First-principles data

Calculations on an O vacancy with added 2 H near the interface of orthorhombic Hf0.5Zr0.5O2(100) on amorphous SiO2 (0.6 Å into the amorphous SiO2 from interface 1) with r²SCAN (remark: one site in one model; not checked against measurements) yield a binding energy (positive if bound) relative to 2 separate atoms of interstitial H 2.8 Å into the amorphous SiO2 (Fermi level at the CBM of orthorhombic Hf0.5Zr0.5O2) of -0.56 eV.